the gas-phase reaction Ir2Cl6 → 2 IrCl3 was studied in r2SCAN-D4//PBE0-D3(BJ) (remark: not checked against measurements; an entropy counts only the lowest spin's states; a ground state's spin is unsure), where its dissociation enthalpy at 298 K equals 234.8 kJ/mol.
Within HSE06 hybrid DFT, a S dopant on an O site neighboring a Ga vacancy in beta-Ga2O3 (charge 0, spin 1/2, on the Ga site with 4 O at a mean 1.84 Å and the O site with 3 Ga at a mean 1.87 Å, about C1 symmetry, nucleus: Ga with 3 O at 1.83 to 1.87 Å and 1 S at 2.30 Å, 2.3 Å from the atom with the most spin) (remark: a lower, rearranged state exists) is found to have a quadrupole coupling eQVzz/h of ⁶⁹Ga of 38.2 MHz, a field-gradient asymmetry η of 0.43, a net spin on the atom (in its Voronoi cell) of 0.010 electrons, a net s spin on the atom (in its PAW sphere) of -0.004 electrons, a net p spin on the atom (in its PAW sphere) of -0.002 electrons and a net d spin on the atom (in its PAW sphere) of 0.004 electrons.
a single B atom adsorbed on clean MgO(100) was studied in r2SCAN+rVV10, where its distance to the nearest O atom (at the easiest hop's saddle) equals 2.00 Å, its height above the clean surface's outermost atom (at the easiest hop's saddle) equals 1.48 Å, its Bader charge (at the easiest hop's saddle) equals -0.24 e and its magnitude of its Hirshfeld spin moment (at the easiest hop's saddle) equals 0.57 μB.
Within r2SCAN meta-GGA, (111) cleavage through a layer of substitutional S on Cu sites in cubic Cu (space group No. 225) (sulfur sheet concentration 18.09/nm², equivalent to 1 in each primitive planar cell, neutral supercell, split at an interlayer distance of 2.06 Å) (remark: not checked against measurements) is found to have a relaxed work of separation (both faces together) of 0.927 J/m².
Within r2SCAN+rVV10, a lone Ag ad-atom on Al(110) is found to have a distance to the nearest Al atom (at the easiest hop's saddle) of 2.51 Å, a height above the clean surface's outermost atom (at the easiest hop's saddle) of 1.21 Å, a Bader charge (at the easiest hop's saddle) of -0.92 e and a magnitude of its Hirshfeld spin moment (at the easiest hop's saddle) of 0.00 μB.
The reaction P-O + HBr → P-Br + H-O of one molecule with one P-O bond in amorphous phosphosilicate with a 1:8 phosphorus-to-silicon atom ratio (represented by Si32P4O74) (local environment of one typical 1.55 Å bond: 4 O around the attacked P, 1 P and 1 Si around the departing O, with a 152° bond angle at the latter) was studied in transition-state theory on r2SCAN+rVV10 (remark: not checked against measurements; the glass is a bond-switching model; rough, as the saddle's unstable mode wasn't resolved; no tunnelling or back reaction), where its log10 of the prefactor in s⁻¹ (including the zero-point term, 900 °C) equals 12.0.
a T-phase (P4mm) PbZr0.5Ti0.5O3 (001) layer between two grounded Ni (001) contacts (thickness 17 cation planes, (Zr,Ti)O2 terminal planes, ordered Zr/Ti alloy, electrode fcc Ni matched to the film lattice, ideal abrupt monodomain model) was studied in PBEsol with a finer k-mesh on r2SCAN+rVV10 geometries (remark: the same calculation in r2SCAN+rVV10 missed its lab check; carriers spilled into the film in r2SCAN+rVV10, so barriers and fields reflect a pinned band edge, not the interface; includes any change in the interface's bonding), where its change in the electron barrier on polarization switching (pointing away from the electrode minus toward it) equals 1.39 eV.
An F atom (bonded to C; F-C 1.32 Å; one of 2 alike) of intact adsorbed hexafluoroacetylacetone (enol) on clean (001)-oriented monoclinic HfO2 surface (adsorbed at an areal density of 0.95/nm²) was studied in r2SCAN on r2SCAN+rVV10 geometries (remark: the surface is metastable, as it has a lower form; at best metastable, as a reacted form is lower; a bond of the surface opens), where its Bader charge of F (ground state) equals -0.66 e, its Bader charge of F (with the core hole, counting its charge) equals 0.08 e and its adsorbate's gain of Bader electrons with the core hole (which overstates the charge transfer) equals 0.19.
The reaction Cu(acac)2 → Cu(acac)* + acac* (dissociative adsorption) on bare Co(0001) surface (0.84 nm² slab cell) was studied in RPBE//r2SCAN+rVV10 (remark: r2SCAN+rVV10 missed its lab check on barriers; a barrierless path may exist; a higher saddle may lie on the way; crowded by its periodic images; the saddle covers only a later part of the step; the saddle covers only part of the step), where its reverse barrier equals 0.50 eV.
A Zn atom (bonded to 4 O; 3.92 Å from the defect) at an O vacancy (charge +2; the missing O was bonded to 1 Ga and 3 Zn; nearest metals Ga at 2.1 Å, Zn at 2.2 Å, Zn at 2.3 Å, Zn at 2.4 Å and Zn at 3.7 Å) in amorphous oxide of Ga and Zn in the atomic ratio 1:1 was studied in HSE06 on r2SCAN geometries (remark: such values missed their lab check; a learned potential made the glass), where its quadrupole coupling C_Q of ⁶⁷Zn equals -10.6 MHz.
Within r2SCAN meta-GGA, an O atom (bonded to 4 In; 2.98 Å from the defect) at an O vacancy (charge 0; the missing O was bonded to 4 In; nearest metals In at 1.9 Å, In at 2.1 Å, In at 2.3 Å, In at 2.8 Å and In at 3.9 Å) in amorphous In2O3 (a-In2O3) (remark: such values missed their lab check; a learned potential made the glass; the structure isn't a minimum in HSE06; it may ionize in a larger cell) is found to have a quadrupole coupling C_Q of ¹⁷O of 4.97 MHz and a field-gradient asymmetry η of 0.51.
Within LDA on r2SCAN+rVV10 geometries, a free-standing (111) slab of monoclinic (P21/c) ZrO2 with 6 cation layers (bare, Al_Zr and H_i co-doping, 1 and 1 per 49 Å² cell, dopants in the first cation layer at the surface) (remark: the same calculation in r2SCAN+rVV10 missed its lab check; includes a lasting rearrangement of the host) is found to have a segregation energy from the film's middle (negative if favorable) of -1.038 eV per Al.
the gas-phase abstraction Rh(C2H4)2(acac) + F → Rh(CH3C(O)CHC(CH2)O)(C2H4)2 + HF (acac: acetylacetonate) was studied in transition-state theory with Eckart tunneling on ωB97M-V//ωB97X-D3(BJ) (remark: not checked against measurements; in ωB97M-V at 300 °C it's limited by collisions, so only an upper bound; overstated, as the saddle lies below the reactants), where its log10 of the rate constant in cm³ molecule⁻¹ s⁻¹ (100 °C, high-pressure limit) equals -9.3, its log10 of the rate constant in cm³ molecule⁻¹ s⁻¹ (200 °C, high-pressure limit) equals -9.2, its log10 of the rate constant in cm³ molecule⁻¹ s⁻¹ (300 °C, high-pressure limit) equals -9.2 and its log10 of the rate constant in cm³ molecule⁻¹ s⁻¹ (400 °C, high-pressure limit) equals -9.2.
An added Ti atom (bonded to 4 O at 1.85 to 2.02 Å and 1 N at 2.05 Å; 2.1 Å into the amorphous SiO2 from the electrode's outer plane) at Ti on Si's site (2.1 Å into the amorphous SiO2 from the electrode's outer plane) in a stack of amorphous SiO2 between TiN(001) electrodes with 1.7 more O per nm² was studied in r2SCAN meta-GGA (remark: one small model of the interface), where its Bader charge of Ti (ground state) equals 2.10 e and its gain of electrons on the atom with a core hole (in the bands within about 1 eV of the Fermi level) equals 1.25.
substitutional F on the O site in the TiN(001)/m-HfO2(010)/TiN(001) MIM stack, O-rich by 3.7 per nm² (interface 1, m-HfO2 side, 7.4 Å from the electrode's surface plane, site bonded to 3 Hf, 9.4×10¹³ /cm²) was studied in HSE06 hybrid DFT (remark: one site in one model; includes a wider rearrangement of the stack; not checked against measurements), where its formation energy at the electrode's Fermi level (against F2 molecules and O2 molecules) equals 0.03 eV.
The band of the O-H stretch of hydrogen-bonded OH bonded to Si (one mode per cell) at the reacting site after the step O-HfI3* + NH3 → O-HfI2(NH2)* + HI (earlier: HfI4 binds at O-H and loses I as HI) on α-cristobalite SiO2(101) with a single-silanol density of 4.9 nm⁻² (lateral cell size 1.6 nm²) was studied in DFT (PBEsol) (remark: such values missed their lab check in r2SCAN+rVV10; another conformer than in r2SCAN+rVV10; the product may have lower forms), where its harmonic wavenumber equals 2771 cm-1.
Within LC-ωPBE-D3(BJ)/SMD//B3LYP-D4, the cleavage of the Ge-H bond of GeH2(SiH3)-H (a cluster model of SiGe) by F⁻ with NH4⁺ in aqueous solution (direct mechanism with no adduct intermediate, 3 additional explicit waters, preformed etchant complex at 1 mol/L) (remark: this method missed its lab check; the change with temperature is unreliable; ωB97M-V's barriers for Ge and SiGe are far above those from measured etch rates) is found to have a log10 of the Eyring rate per bond in s⁻¹ (80 °C, 1 mol/L of preassociated etchant) of -10.7.
An oxygen divacancy in HfZrO4 (space group No. 7) (Hf2Zr1-coordinated O site (⟨d⟩ 2.11 Å) and Hf2Zr2-coordinated O site (⟨d⟩ 2.19 Å), net magnetization 0 μB at charge -2, 1 μB at charge -3) was studied in HISS (remark: one charge is never the lowest (negative U); the host also self-traps holes; such values missed their lab check), where its emission width at 0 K (hole capture at charge -3) equals 0.49 eV.
Within DD-PBE0 on HSE06 geometries, N on Ge's site next to Si on Ge's site in diamond-cubic Ge (space group Fd-3m) (at the measured lattice, charge 0, spin 1/2, about Cs symmetry, nucleus: Ge with 4 Ge at 2.45 Å, 4.0 Å from the atom with the most spin, mean of 2 alike) (remark: the isotropic part lacks core polarization) is found to have an isotropic ⁷³Ge hyperfine coupling a of -11.3 MHz and an axial ⁷³Ge hyperfine coupling b (A∥ = a + 2b) of -1.92 MHz.
the gas-phase reaction HfCpCl3 + Si(NH2)(OSiH3)3 → Hf(NHSi(OSiH3)3)CpCl2 + HCl (second reactant: a molecular model of an amino group on oxide; surface modeled: silicon oxynitride) was studied in PBE0-D3(BJ)//ωB97X-D3(BJ) (remark: not checked against measurements; the new group bends back onto the metal, which a surface may not allow), where its reaction enthalpy at 298 K equals 49.5 kJ/mol.
An O atom (bonded to 1 In and 2 Zn; 2.84 Å from the defect) at an O vacancy holding one H (charge +1; as H on metal; the missing O was bonded to 1 In and 3 Zn; nearest metals In at 1.8 Å, Zn at 2.1 Å, Zn at 2.3 Å, Zn at 3.1 Å and Zn at 3.3 Å) in amorphous oxide of In and Zn in the atomic ratio 1:1 was studied in r2SCAN meta-GGA (remark: not checked against measurements; a learned potential made the glass; includes a lasting rearrangement of the glass; without the cell's charged background, about 0.2 eV higher per unit of positive charge; with the core hole its sign may differ), where its initial-state O 1s binding-energy shift (relative to its element's mean in the defect-free film) equals -0.36 eV and its initial-state O 1s binding-energy shift (relative to the same atom without the defect) equals 0.01 eV.
Within RPBE, Al-site Co at the [1-10] symmetric tilt Σ3 (112) grain boundary in CsCl-type IrAl (1 solute atom per 0.88 nm²) (remark: not checked against measurements) is found to have a Rice-Wang change in the work of separation per solute atom (negative if embrittling) (solute at its most stable site on either fracture surface) of 0.45 eV.
Within LAK with a full core hole on r2SCAN geometries, the O atom (of those within 4 Å) whose 1s level changes most at an O vacancy (charge +2) in amorphous InGaZnO_x (In/Ga/Zn molar ratio 2/1/1) (remark: such values missed their lab check; a learned potential made the glass; some sites aren't minima in HSE06; some sites include a lasting rearrangement of the glass) is found to have a scatter (1σ) of the shift of the centroid of the O K-edge absorption (over 34 sites) of 0.25 eV, a shift of the centroid of the O K-edge absorption (relative to the same atom without the defect, mean over the 4 sites where it's bonded to 2 In and 1 Ga) of -0.17 eV, a shift of the centroid of the O K-edge absorption (relative to the same atom without the defect, mean over the 4 sites where it's bonded to 2 In, 1 Ga and 1 Zn) of -0.10 eV, a shift of the centroid of the O K-edge absorption (relative to the same atom without the defect, mean over the 3 sites where it's bonded to 2 In and 2 Zn) of -0.11 eV, a shift of the centroid of the O K-edge absorption (relative to the same atom without the defect, mean over the 3 sites where it's bonded to 3 In and 1 Ga) of -0.33 eV and a shift of the centroid of the O K-edge absorption (relative to the same atom without the defect, mean over the 6 sites where it's bonded to 1 In, 1 Ga and 1 Zn) of 0.08 eV.
An Al dopant on a Ge site neighboring a Si dopant on a Ge site in α-quartz GeO2 (space group No. 152) (charge +1, spin 1, about C1 symmetry, nucleus: Al with 4 O at 1.68 to 1.84 Å, part of the defect, 1.84 Å from the atom with the most spin) was studied in DD-PBE0 on HSE06 geometries, where its quadrupole coupling eQVzz/h of ²⁷Al equals -18.8 MHz and its net spin on the atom (in its Voronoi cell) equals -0.016 electrons.
Within r2SCAN meta-GGA, a Rh dopant on an Al site in tetragonal InAlP2 (space group No. 115) (remark: this charge state isn't settled) is found to have a distance from the Rh atom to its nearest neighbour, P (charge 0) of 2.30 Å, a displacement of the Rh atom from the lattice site (charge 0) of 0.25 Å, a distance from the Rh atom to its nearest neighbour, P (charge -1) of 2.31 Å, a displacement of the Rh atom from the lattice site (charge -1) of 0.23 Å, a distance from the Rh atom to its nearest neighbour, P (charge -2) of 2.33 Å and a displacement of the Rh atom from the lattice site (charge -2) of 0.20 Å.
Within HISS, a S dopant on a C site neighboring a Si vacancy in 4H-SiC (hexagonal C site plus cubic (k) Si site, M(q = -1) = 1 μ_B, M(q = -2) = 0 μ_B) (remark: this method missed its lab check) is found to have a transition level above valence band (-1/-2) of 2.63 eV and a transition level below conduction band (-1/-2) of 1.05 eV.
Within r2SCAN+rVV10//rev-vdW-DF2, the SiH3CH3* → SiH2CH3* + H* step on Si-terminated NiSi2(111) at a CO precoverage of 7.8 nm⁻² (simulation cell of 1.15 nm² in the surface plane) (remark: the same calculation in rev-vdW-DF2 missed its lab check on clean surfaces' barriers; the layer has a lower arrangement that the search missed; the surface itself rearranges; the layer is metastable; it binds differently on the clean surface) is found to have an energy of the transition state less that on the clean surface, both relative to the gas of -0.27 eV.
the conversion of HCl and GeH(OH)(SiH3)2 to H2O and GeHCl(SiH3)2 in an aqueous medium (1 M undissociated species in pure water, implicit solvent only) was studied in PBE0-D3(BJ)/SMD//B3LYP-D4 (remark: checked against only a few measurements), where its Gibbs energy of reaction at 25 °C equals -61.7 kJ/mol.
the homogeneous gas-phase protolytic reaction between SiCl2I2 and HI producing SiClI3 and HCl was studied in PBE0-D3(BJ)//ωB97X-D3(BJ) (remark: the same calculation in ωB97M-V missed its lab check on activation energies), where its activation enthalpy at 298 K (from separated reactants, singlet path) equals 149.4 kJ/mol.
the transition state of the gas-phase ligand exchange IrCl(CO)3 + Al(C2H5)3 → Ir(C2H5)(CO)3 + Al(C2H5)2Cl (singlet path) was studied in ωB97X-D3(BJ), where its magnitude of the imaginary frequency equals 41 cm-1 and its total Hirshfeld charge on the first reactant's atoms equals 0.12 e.
A Nb dopant on a vanadium site in hexagonal V2AlC (space group No. 194) was studied in RPBE on r2SCAN geometries (remark: not checked against measurements), where its solution energy (against bulk Nb and bulk V) equals 0.26 eV.
Within r2SCAN meta-GGA, an O atom (bonded to 1 In, 2 Ga and 1 Zn; 3.35 Å from the defect) at interstitial H (charge -1; as H on metal; nearest metals In at 1.9 Å, In at 2.0 Å, Ga at 3.0 Å, Ga at 3.2 Å and In at 3.4 Å) in amorphous In-Ga-Zn oxide (In:Ga:Zn = 2:3:1) (remark: not checked against measurements; a learned potential made the glass; the structure isn't a minimum in HSE06; usually not the lowest form at this charge; without the cell's charged background, about 0.2 eV higher per unit of positive charge; with the core hole its sign may differ) is found to have an initial-state O 1s binding-energy shift (relative to its element's mean in the defect-free film) of -0.21 eV and an initial-state O 1s binding-energy shift (relative to the same atom without the defect) of -0.17 eV.